Relaxed structures from a DFT study of these cases:
- a 2-atom Mg cluster on Ru(0001), with a full layer of H in fcc hollows
- a single Mg adatom on Ru(0001), with a full layer of H in fcc hollows
- a 3-atom Mg cluster on Ru(0001), with a full layer of H in fcc hollows
- a 4-atom Mg cluster on Ru(0001), with a full layer of H in fcc hollows
- a 5-atom Mg cluster on Ru(0001), with a full layer of H in fcc hollows
- a 6-atom Mg cluster on Ru(0001), with a full layer of H in fcc hollows

They can include metastable forms and reference structures, such as a clean host or a free molecule. Learned potentials proposed many of the starting structures, and made any amorphous part.

A slab (H16Mg3Ru64), relaxed in r2SCAN+rVV10 with the first 32 atoms held:
83
Lattice="10.788 0 0 -5.394 9.3427 0 0 0 25.9" pbc="T T F"
Ru -0.002 1.559 2
Ru 2.695 1.559 2
Ru 5.392 1.559 2
Ru 8.089 1.559 2
Ru -1.35 3.894 2
Ru 1.347 3.894 2
Ru 4.044 3.894 2
Ru 6.741 3.894 2
Ru -2.699 6.23 2
Ru -0.002 6.23 2
Ru 2.695 6.23 2
Ru 5.392 6.23 2
Ru -4.047 8.566 2
Ru -1.35 8.566 2
Ru 1.347 8.566 2
Ru 4.044 8.566 2
Ru 1.347 0.78 4.126
Ru 4.044 0.78 4.126
Ru 6.741 0.78 4.126
Ru 9.438 0.78 4.126
Ru -0.002 3.116 4.126
Ru 2.695 3.116 4.126
Ru 5.392 3.116 4.126
Ru 8.089 3.116 4.126
Ru -1.35 5.452 4.126
Ru 1.347 5.452 4.126
Ru 4.044 5.452 4.126
Ru 6.741 5.452 4.126
Ru -2.699 7.787 4.126
Ru -0.002 7.787 4.126
Ru 2.695 7.787 4.126
Ru 5.392 7.787 4.126
Ru -0.001 1.562 6.232
Ru 2.695 1.558 6.21
Ru 5.392 1.562 6.232
Ru 8.089 1.559 6.227
Ru -1.348 3.894 6.232
Ru 1.347 3.895 6.235
Ru 4.044 3.895 6.235
Ru 6.738 3.894 6.232
Ru -2.699 6.228 6.229
Ru -0.002 6.23 6.211
Ru 2.695 6.23 6.235
Ru 5.393 6.231 6.21
Ru -4.049 8.567 6.229
Ru -1.348 8.567 6.229
Ru 1.349 8.564 6.232
Ru 4.041 8.564 6.233
Ru 1.35 0.75 8.326
Ru 4.041 0.752 8.327
Ru 6.751 0.786 8.335
Ru 9.427 0.786 8.336
Ru 8.09 3.104 8.335
Ru -1.374 5.467 8.326
Ru 6.764 5.468 8.327
Ru -2.7 7.788 8.335
Ru -0.027 7.8 8.326
Ru 5.419 7.8 8.326
Ru -0.034 3.098 8.386
Ru 2.696 3.091 8.37
Ru 5.423 3.098 8.385
Ru 1.326 5.464 8.371
Ru 4.066 5.463 8.37
Ru 2.695 7.824 8.386
H 2.694 4.674 9.329
H 1.313 2.282 9.379
H 4.074 2.283 9.383
H 6.719 2.35 9.417
H -1.327 2.351 9.419
H -2.7 4.693 9.372
H -0.06 4.677 9.38
H 5.454 4.675 9.383
H -4.04 7.011 9.385
H -1.359 7.014 9.38
H 1.314 7.057 9.38
H 4.075 7.065 9.379
H -5.38 9.335 9.371
H -2.697 9.337 9.385
H -0.019 9.336 9.373
H 2.695 9.317 9.419
Mg 1.223 3.819 10.716
Mg 4.171 3.821 10.717
Mg 2.698 6.374 10.717

A slab (H16Mg3Ru64), relaxed in RPBE with the first 32 atoms held:
83
Lattice="10.788 0 0 -5.394 9.3427 0 0 0 25.9" pbc="T T F"
Ru -0.002 1.559 2
Ru 2.695 1.559 2
Ru 5.392 1.559 2
Ru 8.089 1.559 2
Ru -1.35 3.894 2
Ru 1.347 3.894 2
Ru 4.044 3.894 2
Ru 6.741 3.894 2
Ru -2.699 6.23 2
Ru -0.002 6.23 2
Ru 2.695 6.23 2
Ru 5.392 6.23 2
Ru -4.047 8.566 2
Ru -1.35 8.566 2
Ru 1.347 8.566 2
Ru 4.044 8.566 2
Ru 1.347 0.78 4.126
Ru 4.044 0.78 4.126
Ru 6.741 0.78 4.126
Ru 9.438 0.78 4.126
Ru -0.002 3.116 4.126
Ru 2.695 3.116 4.126
Ru 5.392 3.116 4.126
Ru 8.089 3.116 4.126
Ru -1.35 5.452 4.126
Ru 1.347 5.452 4.126
Ru 4.044 5.452 4.126
Ru 6.741 5.452 4.126
Ru -2.699 7.787 4.126
Ru -0.002 7.787 4.126
Ru 2.695 7.787 4.126
Ru 5.392 7.787 4.126
Ru -0.002 1.559 6.255
Ru 2.695 1.555 6.275
Ru 5.393 1.559 6.255
Ru 8.089 1.558 6.288
Ru -1.354 3.892 6.28
Ru 1.344 3.896 6.275
Ru 4.047 3.896 6.275
Ru 6.745 3.892 6.28
Ru -2.699 6.23 6.273
Ru -0.001 6.235 6.281
Ru 2.695 6.23 6.255
Ru 5.392 6.235 6.281
Ru -4.052 8.564 6.281
Ru -1.346 8.564 6.281
Ru 1.348 8.566 6.288
Ru 4.043 8.566 6.288
Ru 1.366 0.794 8.415
Ru 4.024 0.793 8.415
Ru 0.02 3.126 8.415
Ru 2.695 3.116 8.425
Ru 5.371 3.126 8.415
Ru 1.349 5.428 8.415
Ru 4.042 5.428 8.415
Ru -1.36 5.457 8.427
Ru 6.751 5.457 8.427
Ru -2.699 7.776 8.427
Ru 6.719 0.793 8.471
Ru 9.46 0.793 8.471
Ru 8.089 3.148 8.497
Ru -0.03 7.771 8.497
Ru 2.695 7.762 8.471
Ru 5.42 7.771 8.498
H 0.072 0.013 9.513
H 2.695 0.022 9.476
H 5.319 0.014 9.513
H 8.089 0.002 9.458
H 1.356 2.342 9.487
H 4.035 2.342 9.487
H -1.303 2.394 9.513
H 6.694 2.394 9.513
H 0.015 4.663 9.476
H 2.695 4.662 9.487
H 5.375 4.663 9.476
H 8.09 4.655 9.532
H 1.321 6.939 9.513
H 4.071 6.939 9.513
H -1.334 7.018 9.532
H 6.725 7.018 9.532
Mg 8.089 1.717 10.89
Mg 1.21 8.486 10.89
Mg 4.18 8.487 10.89

A slab (H16Mg3Ru64), relaxed in PBEsol with the first 32 atoms held:
83
Lattice="10.788 0 0 -5.394 9.3427 0 0 0 25.9" pbc="T T F"
Ru -0.002 1.559 2
Ru 2.695 1.559 2
Ru 5.392 1.559 2
Ru 8.089 1.559 2
Ru -1.35 3.894 2
Ru 1.347 3.894 2
Ru 4.044 3.894 2
Ru 6.741 3.894 2
Ru -2.699 6.23 2
Ru -0.002 6.23 2
Ru 2.695 6.23 2
Ru 5.392 6.23 2
Ru -4.047 8.566 2
Ru -1.35 8.566 2
Ru 1.347 8.566 2
Ru 4.044 8.566 2
Ru 1.347 0.78 4.126
Ru 4.044 0.78 4.126
Ru 6.741 0.78 4.126
Ru 9.438 0.78 4.126
Ru -0.002 3.116 4.126
Ru 2.695 3.116 4.126
Ru 5.392 3.116 4.126
Ru 8.089 3.116 4.126
Ru -1.35 5.452 4.126
Ru 1.347 5.452 4.126
Ru 4.044 5.452 4.126
Ru 6.741 5.452 4.126
Ru -2.699 7.787 4.126
Ru -0.002 7.787 4.126
Ru 2.695 7.787 4.126
Ru 5.392 7.787 4.126
Ru -0.001 1.559 6.205
Ru 2.695 1.556 6.218
Ru 5.391 1.559 6.205
Ru 8.089 1.559 6.229
Ru -1.353 3.893 6.225
Ru 1.344 3.896 6.218
Ru 4.046 3.896 6.218
Ru 6.743 3.893 6.225
Ru -2.699 6.23 6.221
Ru -0.001 6.233 6.225
Ru 2.695 6.229 6.205
Ru 5.392 6.233 6.226
Ru -4.05 8.564 6.226
Ru -1.348 8.564 6.225
Ru 1.347 8.566 6.229
Ru 4.044 8.566 6.229
Ru 1.371 0.797 8.312
Ru 4.019 0.797 8.312
Ru 0.025 3.129 8.312
Ru 2.695 3.116 8.318
Ru 5.366 3.129 8.312
Ru 1.349 5.422 8.312
Ru 4.042 5.422 8.313
Ru -1.361 5.458 8.326
Ru 6.751 5.457 8.326
Ru -2.699 7.775 8.326
Ru 6.72 0.792 8.354
Ru 9.459 0.792 8.354
Ru 8.089 3.149 8.372
Ru -0.03 7.771 8.372
Ru 2.695 7.763 8.354
Ru 5.421 7.771 8.372
H 8.089 0.002 9.304
H 0.07 0.015 9.36
H 2.695 0.018 9.357
H 5.321 0.016 9.361
H 1.356 2.343 9.366
H 4.035 2.343 9.365
H -1.302 2.391 9.36
H 6.693 2.391 9.36
H 0.011 4.665 9.357
H 2.695 4.662 9.366
H 5.378 4.665 9.357
H 8.09 4.655 9.402
H 1.324 6.94 9.36
H 4.068 6.94 9.36
H -1.334 7.017 9.402
H 6.725 7.018 9.402
Mg 8.089 1.702 10.708
Mg 1.223 8.493 10.708
Mg 4.167 8.495 10.708

A slab (H16Mg4Ru64, net moment 0.6 μB), relaxed in r2SCAN+rVV10 with the first 32 atoms held:
84
Lattice="10.788 0 0 -5.394 9.3427 0 0 0 25.9" pbc="T T F"
Ru -0.002 1.559 2
Ru 2.695 1.559 2
Ru 5.392 1.559 2
Ru 8.089 1.559 2
Ru -1.35 3.894 2
Ru 1.347 3.894 2
Ru 4.044 3.894 2
Ru 6.741 3.894 2
Ru -2.699 6.23 2
Ru -0.002 6.23 2
Ru 2.695 6.23 2
Ru 5.392 6.23 2
Ru -4.047 8.566 2
Ru -1.35 8.566 2
Ru 1.347 8.566 2
Ru 4.044 8.566 2
Ru 1.347 0.78 4.126
Ru 4.044 0.78 4.126
Ru 6.741 0.78 4.126
Ru 9.438 0.78 4.126
Ru -0.002 3.116 4.126
Ru 2.695 3.116 4.126
Ru 5.392 3.116 4.126
Ru 8.089 3.116 4.126
Ru -1.35 5.452 4.126
Ru 1.347 5.452 4.126
Ru 4.044 5.452 4.126
Ru 6.741 5.452 4.126
Ru -2.699 7.787 4.126
Ru -0.002 7.787 4.126
Ru 2.695 7.787 4.126
Ru 5.392 7.787 4.126
Ru -0.002 1.559 6.231
Ru 2.695 1.558 6.228
Ru 5.39 1.562 6.22
Ru 8.09 1.561 6.225
Ru -1.354 3.894 6.234
Ru 1.346 3.895 6.227
Ru 4.044 3.894 6.24
Ru 6.74 3.898 6.238
Ru -2.698 6.231 6.21
Ru -0.003 6.23 6.219
Ru 2.698 6.227 6.22
Ru 5.394 6.228 6.238
Ru -4.05 8.562 6.235
Ru -1.351 8.565 6.219
Ru 1.349 8.567 6.228
Ru 4.046 8.565 6.225
Ru 1.337 0.789 8.335
Ru 4.043 0.757 8.321
Ru 6.742 0.752 8.323
Ru 9.445 0.784 8.334
Ru 0.001 3.103 8.335
Ru 1.327 5.462 8.321
Ru 0.03 7.806 8.319
Ru 2.672 7.802 8.324
Ru 2.659 3.095 8.373
Ru 5.395 3.088 8.386
Ru 8.111 3.094 8.388
Ru -1.316 5.445 8.355
Ru 4.022 5.467 8.386
Ru 6.742 5.452 8.354
Ru -2.686 7.819 8.356
Ru 5.384 7.816 8.389
H -1.286 7.045 9.346
H 5.4 0 9.381
H 1.368 2.349 9.419
H 3.999 2.27 9.367
H 6.786 2.267 9.388
H 9.422 2.337 9.41
H -2.588 4.621 9.395
H -0.018 4.698 9.397
H 2.615 4.67 9.367
H 5.402 4.681 9.355
H 1.348 7.015 9.381
H -4.038 7.137 9.399
H 4.006 7.084 9.387
H -2.685 9.318 9.397
H 2.686 9.339 9.372
H 5.384 9.331 9.41
Mg 3.806 3.758 10.733
Mg -2.508 6.34 10.708
Mg 6.79 3.761 10.774
Mg 5.302 6.342 10.773

A slab (H16Mg4Ru64, net moment 0.6 μB), relaxed in r2SCAN+rVV10 with the first 32 atoms held:
84
Lattice="10.788 0 0 -5.394 9.3427 0 0 0 25.9" pbc="T T F"
Ru -0.002 1.559 2
Ru 2.695 1.559 2
Ru 5.392 1.559 2
Ru 8.089 1.559 2
Ru -1.35 3.894 2
Ru 1.347 3.894 2
Ru 4.044 3.894 2
Ru 6.741 3.894 2
Ru -2.699 6.23 2
Ru -0.002 6.23 2
Ru 2.695 6.23 2
Ru 5.392 6.23 2
Ru -4.047 8.566 2
Ru -1.35 8.566 2
Ru 1.347 8.566 2
Ru 4.044 8.566 2
Ru 1.347 0.78 4.126
Ru 4.044 0.78 4.126
Ru 6.741 0.78 4.126
Ru 9.438 0.78 4.126
Ru -0.002 3.116 4.126
Ru 2.695 3.116 4.126
Ru 5.392 3.116 4.126
Ru 8.089 3.116 4.126
Ru -1.35 5.452 4.126
Ru 1.347 5.452 4.126
Ru 4.044 5.452 4.126
Ru 6.741 5.452 4.126
Ru -2.699 7.787 4.126
Ru -0.002 7.787 4.126
Ru 2.695 7.787 4.126
Ru 5.392 7.787 4.126
Ru 0 1.556 6.219
Ru 2.697 1.557 6.238
Ru 5.393 1.56 6.208
Ru 8.088 1.559 6.219
Ru -1.348 3.896 6.228
Ru 1.349 3.893 6.225
Ru 4.041 3.891 6.235
Ru 6.74 3.893 6.219
Ru -2.701 6.234 6.219
Ru -0.002 6.233 6.225
Ru 2.695 6.23 6.23
Ru 5.392 6.229 6.227
Ru -4.048 8.566 6.239
Ru -1.351 8.569 6.238
Ru 1.342 8.565 6.235
Ru 4.042 8.566 6.227
Ru 9.417 0.79 8.322
Ru -0.026 3.13 8.324
Ru 8.12 3.134 8.32
Ru -1.351 5.425 8.324
Ru 6.739 5.43 8.322
Ru 1.354 5.456 8.334
Ru 4.033 5.462 8.336
Ru 2.698 7.774 8.336
Ru 1.323 0.796 8.385
Ru 4.044 0.781 8.352
Ru 6.772 0.775 8.356
Ru 2.686 3.144 8.392
Ru 5.403 3.147 8.356
Ru -2.697 7.76 8.386
Ru 0.018 7.766 8.391
Ru 5.355 7.767 8.375
H 6.804 2.374 9.348
H 2.707 0.011 9.355
H 8.073 0.026 9.396
H -1.35 2.344 9.382
H 1.31 2.416 9.392
H 4.053 2.473 9.404
H 5.404 4.648 9.395
H -2.693 4.67 9.382
H -0.013 4.667 9.372
H 2.687 4.66 9.41
H -1.302 6.939 9.391
H 6.696 6.942 9.369
H 1.331 7.008 9.41
H 4.064 7.021 9.421
H 0.119 9.287 9.404
H 5.311 9.341 9.369
Mg 5.586 1.673 10.714
Mg -4.291 8.428 10.74
Mg 2.605 1.669 10.776
Mg -1.303 8.436 10.775

A slab (H16Mg4Ru64, net moment 1.8 μB), relaxed in r2SCAN+rVV10 with the first 32 atoms held:
84
Lattice="10.788 0 0 -5.394 9.3427 0 0 0 25.9" pbc="T T F"
Ru -0.002 1.559 2
Ru 2.695 1.559 2
Ru 5.392 1.559 2
Ru 8.089 1.559 2
Ru -1.35 3.894 2
Ru 1.347 3.894 2
Ru 4.044 3.894 2
Ru 6.741 3.894 2
Ru -2.699 6.23 2
Ru -0.002 6.23 2
Ru 2.695 6.23 2
Ru 5.392 6.23 2
Ru -4.047 8.566 2
Ru -1.35 8.566 2
Ru 1.347 8.566 2
Ru 4.044 8.566 2
Ru 1.347 0.78 4.126
Ru 4.044 0.78 4.126
Ru 6.741 0.78 4.126
Ru 9.438 0.78 4.126
Ru -0.002 3.116 4.126
Ru 2.695 3.116 4.126
Ru 5.392 3.116 4.126
Ru 8.089 3.116 4.126
Ru -1.35 5.452 4.126
Ru 1.347 5.452 4.126
Ru 4.044 5.452 4.126
Ru 6.741 5.452 4.126
Ru -2.699 7.787 4.126
Ru -0.002 7.787 4.126
Ru 2.695 7.787 4.126
Ru 5.392 7.787 4.126
Ru -0.002 1.558 6.226
Ru 2.695 1.567 6.229
Ru 5.393 1.558 6.226
Ru 8.089 1.559 6.228
Ru -1.351 3.894 6.226
Ru 1.353 3.898 6.233
Ru 4.038 3.898 6.233
Ru 6.742 3.894 6.226
Ru -2.699 6.229 6.226
Ru 0.005 6.226 6.229
Ru 2.695 6.223 6.233
Ru 5.386 6.226 6.229
Ru -4.048 8.566 6.226
Ru -1.35 8.566 6.226
Ru 1.347 8.567 6.226
Ru 4.044 8.567 6.226
Ru 1.344 0.747 8.324
Ru 4.047 0.747 8.324
Ru 6.748 0.785 8.336
Ru 9.43 0.785 8.336
Ru 8.089 3.107 8.336
Ru -1.381 5.466 8.324
Ru 6.771 5.466 8.324
Ru -2.699 7.787 8.333
Ru -0.029 7.807 8.324
Ru 5.42 7.807 8.324
Ru -0.035 3.097 8.357
Ru 2.695 3.099 8.401
Ru 5.426 3.097 8.357
Ru 1.332 5.46 8.401
Ru 4.059 5.46 8.401
Ru 2.695 7.826 8.357
H 1.325 2.272 9.362
H 4.065 2.272 9.362
H -1.324 2.353 9.41
H 6.714 2.353 9.41
H -2.699 4.689 9.382
H -0.069 4.687 9.362
H 2.695 4.673 9.442
H 5.459 4.687 9.362
H -4.042 7.012 9.379
H -1.355 7.012 9.379
H 1.301 7.059 9.362
H 4.09 7.06 9.362
H -5.381 9.336 9.382
H -2.699 9.339 9.379
H -0.016 9.336 9.382
H 2.695 9.314 9.411
Mg 1.069 3.734 10.728
Mg 4.321 3.734 10.728
Mg 2.696 6.551 10.728
Mg 2.695 4.673 12.951

A slab (H16Mg4Ru64, net moment 1.8 μB), relaxed in r2SCAN+rVV10 with the first 32 atoms held:
84
Lattice="10.788 0 0 -5.394 9.3427 0 0 0 25.9" pbc="T T F"
Ru -0.002 1.559 2
Ru 2.695 1.559 2
Ru 5.392 1.559 2
Ru 8.089 1.559 2
Ru -1.35 3.894 2
Ru 1.347 3.894 2
Ru 4.044 3.894 2
Ru 6.741 3.894 2
Ru -2.699 6.23 2
Ru -0.002 6.23 2
Ru 2.695 6.23 2
Ru 5.392 6.23 2
Ru -4.047 8.566 2
Ru -1.35 8.566 2
Ru 1.347 8.566 2
Ru 4.044 8.566 2
Ru 1.347 0.78 4.126
Ru 4.044 0.78 4.126
Ru 6.741 0.78 4.126
Ru 9.438 0.78 4.126
Ru -0.002 3.116 4.126
Ru 2.695 3.116 4.126
Ru 5.392 3.116 4.126
Ru 8.089 3.116 4.126
Ru -1.35 5.452 4.126
Ru 1.347 5.452 4.126
Ru 4.044 5.452 4.126
Ru 6.741 5.452 4.126
Ru -2.699 7.787 4.126
Ru -0.002 7.787 4.126
Ru 2.695 7.787 4.126
Ru 5.392 7.787 4.126
Ru -0.008 1.555 6.229
Ru 2.695 1.558 6.225
Ru 5.399 1.555 6.229
Ru 8.089 1.552 6.234
Ru -1.35 3.896 6.226
Ru 1.346 3.895 6.225
Ru 4.044 3.895 6.225
Ru 6.74 3.896 6.226
Ru -2.699 6.23 6.229
Ru -0.002 6.229 6.226
Ru 2.695 6.238 6.229
Ru 5.393 6.229 6.226
Ru -4.046 8.566 6.226
Ru -1.351 8.566 6.226
Ru 1.353 8.569 6.234
Ru 4.038 8.569 6.234
Ru 1.378 0.794 8.324
Ru 4.013 0.794 8.324
Ru 0.026 3.135 8.324
Ru 2.695 3.116 8.333
Ru 5.365 3.135 8.324
Ru 1.344 5.418 8.324
Ru 4.047 5.418 8.324
Ru -1.357 5.456 8.336
Ru 6.748 5.456 8.336
Ru -2.699 7.779 8.336
Ru 6.727 0.788 8.401
Ru 9.452 0.788 8.402
Ru 8.089 3.155 8.357
Ru -0.035 7.768 8.357
Ru 2.695 7.771 8.401
Ru 5.426 7.768 8.357
H 0.066 0.015 9.361
H 2.695 0.018 9.382
H 5.325 0.015 9.361
H 8.089 0.001 9.445
H 1.352 2.34 9.379
H 4.039 2.34 9.378
H -1.304 2.389 9.361
H 6.695 2.389 9.361
H 8.089 4.641 9.41
H 0.013 4.665 9.382
H 2.695 4.667 9.379
H 5.378 4.665 9.382
H 1.325 6.943 9.361
H 4.065 6.943 9.361
H -1.323 7.024 9.411
H 6.714 7.024 9.41
Mg 8.089 1.889 10.728
Mg 1.059 8.399 10.728
Mg 4.331 8.399 10.729
Mg 8.088 0.001 12.935

A slab (H16Mg4Ru64), relaxed in RPBE with the first 32 atoms held:
84
Lattice="10.788 0 0 -5.394 9.3427 0 0 0 25.9" pbc="T T F"
Ru -0.002 1.559 2
Ru 2.695 1.559 2
Ru 5.392 1.559 2
Ru 8.089 1.559 2
Ru -1.35 3.894 2
Ru 1.347 3.894 2
Ru 4.044 3.894 2
Ru 6.741 3.894 2
Ru -2.699 6.23 2
Ru -0.002 6.23 2
Ru 2.695 6.23 2
Ru 5.392 6.23 2
Ru -4.047 8.566 2
Ru -1.35 8.566 2
Ru 1.347 8.566 2
Ru 4.044 8.566 2
Ru 1.347 0.78 4.126
Ru 4.044 0.78 4.126
Ru 6.741 0.78 4.126
Ru 9.438 0.78 4.126
Ru -0.002 3.116 4.126
Ru 2.695 3.116 4.126
Ru 5.392 3.116 4.126
Ru 8.089 3.116 4.126
Ru -1.35 5.452 4.126
Ru 1.347 5.452 4.126
Ru 4.044 5.452 4.126
Ru 6.741 5.452 4.126
Ru -2.699 7.787 4.126
Ru -0.002 7.787 4.126
Ru 2.695 7.787 4.126
Ru 5.392 7.787 4.126
Ru 0.001 1.554 6.264
Ru 2.698 1.555 6.289
Ru 5.392 1.558 6.251
Ru 8.086 1.556 6.266
Ru -1.349 3.896 6.276
Ru 1.35 3.893 6.271
Ru 4.042 3.889 6.287
Ru 6.737 3.893 6.266
Ru -2.701 6.235 6.264
Ru -0.002 6.233 6.271
Ru 2.695 6.23 6.279
Ru 5.392 6.231 6.276
Ru -4.046 8.566 6.292
Ru -1.353 8.57 6.289
Ru 1.341 8.567 6.288
Ru 4.045 8.565 6.276
Ru 4.047 0.782 8.445
Ru 9.424 0.787 8.409
Ru -0.019 3.127 8.411
Ru 8.113 3.13 8.408
Ru -1.349 5.431 8.411
Ru 6.74 5.436 8.409
Ru 1.353 5.455 8.425
Ru 4.034 5.461 8.425
Ru 2.699 7.774 8.425
Ru 1.323 0.793 8.487
Ru 6.763 0.779 8.459
Ru 2.687 3.138 8.503
Ru 5.402 3.136 8.459
Ru -2.699 7.759 8.487
Ru 0.013 7.768 8.503
Ru 5.363 7.77 8.489
H 2.711 0.011 9.483
H 8.074 0.029 9.499
H 10.697 0.006 9.509
H -1.352 2.347 9.479
H 1.295 2.421 9.525
H 6.817 2.381 9.488
H 4.056 2.497 9.547
H 5.408 4.646 9.499
H -2.691 4.667 9.479
H -0.015 4.665 9.474
H 2.686 4.664 9.522
H -1.304 6.922 9.525
H 6.7 6.929 9.509
H 1.334 7.004 9.522
H 4.063 7.019 9.533
H 0.142 9.275 9.546
Mg 5.597 1.677 10.905
Mg -4.297 8.422 10.934
Mg 2.6 1.677 10.959
Mg -1.296 8.424 10.959

A slab (H16Mg4Ru64), relaxed in PBEsol with the first 32 atoms held:
84
Lattice="10.788 0 0 -5.394 9.3427 0 0 0 25.9" pbc="T T F"
Ru -0.002 1.559 2
Ru 2.695 1.559 2
Ru 5.392 1.559 2
Ru 8.089 1.559 2
Ru -1.35 3.894 2
Ru 1.347 3.894 2
Ru 4.044 3.894 2
Ru 6.741 3.894 2
Ru -2.699 6.23 2
Ru -0.002 6.23 2
Ru 2.695 6.23 2
Ru 5.392 6.23 2
Ru -4.047 8.566 2
Ru -1.35 8.566 2
Ru 1.347 8.566 2
Ru 4.044 8.566 2
Ru 1.347 0.78 4.126
Ru 4.044 0.78 4.126
Ru 6.741 0.78 4.126
Ru 9.438 0.78 4.126
Ru -0.002 3.116 4.126
Ru 2.695 3.116 4.126
Ru 5.392 3.116 4.126
Ru 8.089 3.116 4.126
Ru -1.35 5.452 4.126
Ru 1.347 5.452 4.126
Ru 4.044 5.452 4.126
Ru 6.741 5.452 4.126
Ru -2.699 7.787 4.126
Ru -0.002 7.787 4.126
Ru 2.695 7.787 4.126
Ru 5.392 7.787 4.126
Ru 0.001 1.555 6.212
Ru 2.698 1.557 6.231
Ru 5.393 1.559 6.202
Ru 8.088 1.558 6.211
Ru -1.348 3.896 6.219
Ru 1.349 3.894 6.217
Ru 4.041 3.892 6.228
Ru 6.74 3.894 6.211
Ru -2.701 6.234 6.212
Ru -0.001 6.233 6.217
Ru 2.696 6.23 6.223
Ru 5.392 6.229 6.221
Ru -4.047 8.566 6.233
Ru -1.351 8.569 6.231
Ru 1.343 8.565 6.228
Ru 4.043 8.566 6.221
Ru 4.045 0.781 8.337
Ru 6.773 0.775 8.342
Ru 9.418 0.79 8.309
Ru -0.026 3.13 8.309
Ru 5.404 3.146 8.342
Ru 8.121 3.134 8.304
Ru -1.35 5.424 8.309
Ru 6.74 5.429 8.309
Ru 1.354 5.456 8.321
Ru 4.033 5.461 8.324
Ru 2.698 7.774 8.324
Ru 1.324 0.796 8.37
Ru 2.686 3.143 8.376
Ru -2.696 7.759 8.371
Ru 0.018 7.765 8.375
Ru 5.357 7.767 8.363
H 2.708 0.01 9.336
H 6.808 2.376 9.33
H 8.075 0.025 9.381
H 10.704 0.002 9.353
H -1.35 2.345 9.365
H 1.305 2.417 9.373
H 4.053 2.475 9.385
H 5.405 4.649 9.381
H -2.692 4.669 9.365
H -0.012 4.667 9.356
H 2.687 4.661 9.395
H -1.303 6.933 9.373
H 6.7 6.938 9.354
H 1.332 7.007 9.395
H 4.063 7.02 9.406
H 0.121 9.285 9.384
Mg 5.585 1.671 10.699
Mg -4.285 8.43 10.725
Mg 2.606 1.67 10.76
Mg -1.301 8.434 10.76

A slab (H16Mg4Ru64, net moment 1.6 μB), relaxed in RPBE with the first 32 atoms held:
84
Lattice="10.788 0 0 -5.394 9.3427 0 0 0 25.9" pbc="T T F"
Ru -0.002 1.559 2
Ru 2.695 1.559 2
Ru 5.392 1.559 2
Ru 8.089 1.559 2
Ru -1.35 3.894 2
Ru 1.347 3.894 2
Ru 4.044 3.894 2
Ru 6.741 3.894 2
Ru -2.699 6.23 2
Ru -0.002 6.23 2
Ru 2.695 6.23 2
Ru 5.392 6.23 2
Ru -4.047 8.566 2
Ru -1.35 8.566 2
Ru 1.347 8.566 2
Ru 4.044 8.566 2
Ru 1.347 0.78 4.126
Ru 4.044 0.78 4.126
Ru 6.741 0.78 4.126
Ru 9.438 0.78 4.126
Ru -0.002 3.116 4.126
Ru 2.695 3.116 4.126
Ru 5.392 3.116 4.126
Ru 8.089 3.116 4.126
Ru -1.35 5.452 4.126
Ru 1.347 5.452 4.126
Ru 4.044 5.452 4.126
Ru 6.741 5.452 4.126
Ru -2.699 7.787 4.126
Ru -0.002 7.787 4.126
Ru 2.695 7.787 4.126
Ru 5.392 7.787 4.126
Ru -0.002 1.562 6.274
Ru 2.695 1.568 6.275
Ru 5.393 1.562 6.274
Ru 8.089 1.559 6.273
Ru -1.348 3.893 6.274
Ru 1.353 3.898 6.285
Ru 4.038 3.898 6.285
Ru 6.738 3.893 6.274
Ru -2.699 6.229 6.27
Ru 0.006 6.226 6.275
Ru 2.695 6.223 6.285
Ru 5.384 6.226 6.275
Ru -4.048 8.566 6.27
Ru -1.35 8.566 6.27
Ru 1.349 8.565 6.274
Ru 4.041 8.565 6.274
Ru 1.345 0.754 8.412
Ru 4.045 0.754 8.412
Ru 6.749 0.785 8.425
Ru 9.429 0.785 8.425
Ru 8.089 3.106 8.425
Ru -1.374 5.463 8.412
Ru 6.764 5.463 8.412
Ru -2.699 7.787 8.43
Ru -0.024 7.802 8.412
Ru 5.414 7.802 8.412
Ru -0.031 3.099 8.473
Ru 2.695 3.095 8.5
Ru 5.422 3.099 8.473
Ru 1.329 5.462 8.501
Ru 4.061 5.462 8.501
Ru 2.695 7.822 8.473
H -1.329 2.35 9.525
H 1.325 2.259 9.496
H 4.066 2.259 9.496
H 6.719 2.35 9.526
H -2.699 4.689 9.48
H -0.081 4.693 9.496
H 5.472 4.693 9.496
H -4.04 7.013 9.484
H -1.358 7.013 9.484
H 1.29 7.067 9.496
H 4.101 7.068 9.496
H -5.382 9.336 9.48
H -2.699 9.336 9.484
H -0.016 9.337 9.48
H 2.695 9.32 9.526
H 2.696 4.673 9.56
Mg 1.061 3.729 10.919
Mg 4.33 3.729 10.919
Mg 2.695 6.561 10.919
Mg 2.696 4.673 13.175
